{"compound": "reduced-density amorphous InGaZnO₄ (ρ = 4.75 g cm⁻³)", "system": "O atom (neighbours Zn at 1.92 Å (which has 4 O), In at 2.00 Å (4 O), In at 2.08 Å (5 O); 2.39 Å from the defect) at an O vacancy (charge +2; the missing O was bonded to 3 In; nearest metals In at 2.4 Å, In at 2.6 Å, In at 2.9 Å, Zn at 3.1 Å and In at 4.0 Å)", "method": "HSE06 on r2SCAN geometries", "remark": "such values missed their lab check; a learned potential made the glass", "¹⁷O quadrupolar coupling constant C_Q [MHz]": 6.32, "EFG tensor asymmetry": 0.57}